- free-standing (001) slab of nonpolar orthorhombic (Pbcn) HfO2 with 4 cation layers, pristine surface, indexed using lattice parameters 4.9, 5.7 and 5.2 Å: r2SCAN+rVV10 (remark: not checked against measurements) surface energy (mean of both faces) 2.01 J/m², energy relative to the bulk monoclinic (P21/c) phase 996.0 meV per cation, energy of the crystal that it was cut from relative to the bulk monoclinic (P21/c) phase 120.4 meV per cation, magnitude of the difference between its faces' vacuum levels 0.00 eV
- free-standing (100) slab of nonpolar orthorhombic (Pbcn) ZrO2 with 6 cation layers, indexed using lattice parameters 5.0, 5.6 and 5.2 Å, applied biaxial strain of +3%, nothing adsorbed: one-shot HSE06 on r2SCAN+rVV10 orbitals and geometries (remark: not checked against measurements; the Pbcn crystal isn't quite a minimum) surface energy (mean of both faces, relative to the equally strained crystal) 1.64 J/m², energy relative to the bulk monoclinic (P21/c) phase without strain 636.7 meV per cation
- m-Hf0.5Zr0.5O2 (011) slab in vacuum (P21/c, 8 cation layers), hafnium planes alternating with zirconium planes, each surface having 1 oxygen atom(s) per 38 Å² cell replaced with 2 fluorine atoms apiece: one-shot HSE06 on r2SCAN+rVV10 orbitals and geometries (remark: not checked against measurements) surface energy (mean of both faces, relative to the crystal and free HF and H2O at 0 K) 0.17 J/m², energy relative to the bulk monoclinic (P21/c) phase and free HF and H2O at 0 K 50.5 meV per cation, energy change from the bare film (per O replaced by 2 F, taking up HF and giving off H2O, negative if favorable) -3.225 eV, change in ionisation energy from the bare film (from the bulk band edge, mean of both faces) 1.94 eV